1. InGaZnO4 quenched into the amorphous state at 3 K ps⁻¹, Zn atom (bonded to 5 O; to 4 O without the defect; 3.73 Å from the defect) at interstitial H (charge -1; as a hydroxyl; nearest metals Ga at 2.4 Å, Zn at 2.5 Å, Zn at 2.6 Å, In at 2.7 Å and In at 2.8 Å): HSE06 on r2SCAN geometries (remark: such values missed their lab check; a learned potential made the glass; metals trap two of the electrons, and in HSE06 such forms are almost never as stable as charge +1; includes a lasting rearrangement of the glass; the sign means little, as η is near 1) ⁶⁷Zn quadrupole coupling C_Q (eQV_zz/h) -10.3 MHz